Simulation summary

[DFT (PBEsol)] MgLaAuP2 (magnesium lanthanum gold phosphide) (P3m1): elastic constant C13 = 51.30 GPa, elastic constant C33 = 135.2 GPa, elastic constant C44 = 32.70 GPa, Poisson's ratio (Hill average) = 0.284, longitudinal speed of sound in a polycrystal = 4.617 km/s, transverse speed of sound in a polycrystal = 2.534 km/s
[DFT (PBEsol)] InGa4AlP6 (P3m1): elastic constant C13 = 37.77 GPa, elastic constant C33 = 177.8 GPa, elastic constant C44 = 36.92 GPa, Poisson's ratio (Hill average) = 0.261, Vickers hardness (empirical estimate) = 6.938 GPa, longitudinal speed of sound in a polycrystal = 5.965 km/s
[DFT (PBEsol)] CaIrGaMg intermetallic (R3m): elastic constant C13 = 24.14 GPa, elastic constant C33 = 71.43 GPa, elastic constant C44 = 14.59 GPa, Drude plasma energy (mean over directions) = 4.391 eV, Drude plasma energy (in the basal plane) = 5.057 eV, Drude plasma energy (along c) = 2.583 eV
[DFT-LDA] CaIn2Te4 (calcium indium telluride) (I4/m): elastic constant C13 = 8.21 GPa, elastic constant C33 = 53.30 GPa, elastic constant C44 = 7.84 GPa, Poisson's ratio (Hill average) = 0.265, longitudinal speed of sound in a polycrystal = 2.554 km/s, transverse speed of sound in a polycrystal = 1.444 km/s